Calculated properties

Crystal	Space group	System	Functional	Result
B19 TiPt	Pmma	uniaxial strain ε = +3% along [001]	MEAM (force field)	lowest ω_opt(Γ) (< 0 if imaginary) 100.1 cm⁻¹
quaternary Heusler MnCoNiSn	F-43m	+0.5% biaxial strain in the (001) plane	r²SCAN	lowest ω_opt(Γ) (< 0 if imaginary) 191.4 cm⁻¹
RbC	P-62m	using the CsC cell parameters	r²SCAN	lowest ω_opt(Γ) (< 0 if imaginary) 28.98 cm⁻¹; mean clamped-ion dielectric constant 2.506; directionally averaged long-wavelength refractive index 1.583; birefringence Δn (ne − no) 0.082
Ba6InGaO10	I-42m	ε_biax = +1.5% in the (001) plane	PBEsol	lowest ω_opt(Γ) (< 0 if imaginary) -64.66 cm⁻¹